DFT results

r2SCAN on HSE06 geometries predicts that v_{In} in monoclinic InGaZnO4 [No. 10] (Ga and Zn ordered in rows, charge -1, spin 1, on the In site with 6 O at a mean 2.19 Å, about C2h symmetry, nucleus: In with 6 O at 2.15 to 2.21 Å, 3.82 Å from the atom with the most spin, mean of 2 alike) (remark: this charge is never the stable one; the isotropic part lacks core polarization) has an isotropic hyperfine coupling constant a_iso for ¹¹⁵In of -0.79 MHz and an axial hyperfine parameter b for indium-115 (with A∥ = a + 2b) of 0.20 MHz.
r2SCAN on HSE06 geometries gives F_{i} in cubic In2O3 (charge 0, spin 1/2, about C1 symmetry, nucleus: In with 6 O at 2.16 to 2.26 Å and 1 F at 2.17 Å, 2.17 Å from the atom with the most spin) (remark: the isotropic part lacks core polarization) an isotropic hyperfine coupling constant a_iso for ¹¹⁵In of -68.6 MHz and an axial hyperfine parameter b for indium-115 (with A∥ = a + 2b) of -1.15 MHz.